Simulation summary

Calculations on the O-Si(IV)-O hopping route for nitrogen at the Si(110)/SiO₂ boundary strained to -1.2% (structure A, around site #19, 139° and 147° Si-O-Si angles) with r2SCAN (VASP, on a learned potential's structure) yield a hop reaction energy (EFS − EIS) of -0.195 eV and an activation barrier Ea for the diffusion jump of 1.78 eV.
With PET-MAD (a learned potential), we obtain for boron diffusing along Si(2+)-O-Si(4+) at a rough SiO₂-on-Si(001) interface subjected to +0.4% strain (across 27, Si-O-Si angle 160 degrees) a hop reaction energy (EFS − EIS) of 1.00 eV and an activation barrier Ea for the diffusion jump of 1.51 eV.
Calculations on Xe migration along O-Si⁴⁺-O at the Si(001)/SiO₂ interface (model B, around site 21, Si-O-Si angles 150° and 141°) with PET-MAD (a learned potential) yield a hop reaction energy (EFS − EIS) of -0.725 eV and an activation barrier Ea for the diffusion jump of 5.27 eV.
Calculations on nitrogen diffusing via Si⁰–Si²⁺–CH₂ (CH₂ substituted for oxygen) at the SiO₂/Si(110) interface strained by +4.4% (model A, entry 70: Si–Si bond length 2.40 Å, Si–O–Si bond angle 157°) with r2SCAN (VASP, relaxed) yield a hop reaction energy (EFS − EIS) of 0.238 eV and an activation barrier Ea for the diffusion jump of 1.90 eV.
With PET-MAD (a learned potential), we obtain for the O diffusion path Ge–CH₂–Si⁴⁺ across bridge 42 (∠Si–O–Si = 155°) in a-SiO₂ with an O vacancy and with Ge and CH₂ substituting for Si³⁺ and O respectively a hop reaction energy (EFS − EIS) of -0.669 eV and an activation barrier Ea for the diffusion jump of 1.37 eV.
Calculations on Pd hopping along Si³⁺-Si³⁺-O at a Si(001)/SiO2 interface, model B (entry 1: Si-Si 2.26 Å, Si-O-Si 123°) with r2SCAN (VASP, on a learned potential's structure) yield a hop reaction energy (EFS − EIS) of 2.13 eV and an activation barrier Ea for the diffusion jump of 2.17 eV.
With hybrid DFT (HSE06), we obtain for the O→O hop of C across Si⁴⁺ at the (001) Si/SiO₂ interface (model A, site 31, θ(Si–O–Si) = 161°, 148°) a hop reaction energy (EFS − EIS) of -0.651 eV and an activation barrier Ea for the diffusion jump of 2.40 eV.
With HSE06 (CP2K, on relaxed structures), we obtain for the Li jump (charge state +1) along the O-Si⁴⁺-O unit at site 30, with Si-O-Si bond angles of 153° and 157°, in model B of the SiO₂/Si(001) interface a hop reaction energy (EFS − EIS) of -0.152 eV and an activation barrier Ea for the diffusion jump of 0.255 eV.
Calculations on O migration along the Si⁰–Si²⁺–O path at the Si(001)/SiO₂ interface (model B, entry 35, Si–Si distance 2.42 Å, Si–O–Si angle 145°) with PET-MAD (a learned potential) yield a hop reaction energy (EFS − EIS) of 5.94 eV and an activation barrier Ea for the diffusion jump of 5.94 eV.
With r2SCAN (CP2K, on a learned potential's structure), we obtain for H hopping along Si¹⁺-O-Si⁴⁺ at a Si(110)/SiO2 interface, model D (across 16: Si-O-Si 140°) a hop reaction energy (EFS − EIS) of 0.139 eV and an activation barrier Ea for the diffusion jump of 1.03 eV.
Calculations on P hopping along O-Ge(for Si⁴⁺)-O at a Si(001)/SiO2 interface, model A (around 28: Si-O-Si 148° and 148°) at -5.0% strain with PET-MAD (a learned potential) yield a hop reaction energy (EFS − EIS) of 0.183 eV and an activation barrier Ea for the diffusion jump of 1.42 eV.
Calculations on Ge hopping along Si⁰-C(for Si¹⁺)-CH2(for O) at a Si(110)/SiO2 interface, model A (entry 46: Si-Si 2.36 Å, Si-O-Si 146°) at -1.5% strain with PET-MAD (a learned potential) yield a hop reaction energy (EFS − EIS) of -0.703 eV and an activation barrier Ea for the diffusion jump of 1.66 eV.
Calculations on Si hopping along Si⁰-Sn(for Si³⁺)-O at a Si(110)/SiO2 interface, model D (entry 7: Si-Si 2.23 Å, Si-O-Si 127°) with r2SCAN (CP2K, on a learned potential's structure) yield a hop reaction energy (EFS − EIS) of 1.89 eV and an activation barrier Ea for the diffusion jump of 2.46 eV.
With PET-MAD (a learned potential), we obtain for S hopping along Si³⁺-O-Si⁴⁺ at a Si(001)/SiO2 interface, model A (across 1: Si-O-Si 118°) a hop reaction energy (EFS − EIS) of 0.0977 eV and an activation barrier Ea for the diffusion jump of 1.04 eV.
Calculations on the Al jump across Si(II)-O-Si(III) bridge no. 31 (bond angle 172°) of a rough SiO₂/Si(001) interface at a strain of +6.0% with PET-MAD (a learned potential) yield a hop reaction energy (EFS − EIS) of 1.29 eV and an activation barrier Ea for the diffusion jump of 1.34 eV.
With hybrid DFT (HSE06), we obtain for P diffusion along Si⁴⁺–O–Si⁴⁺ in a-SiO₂ (model A, crossing 2, ∠Si–O–Si = 123°) a hop reaction energy (EFS − EIS) of -0.0384 eV and an activation barrier Ea for the diffusion jump of 1.34 eV.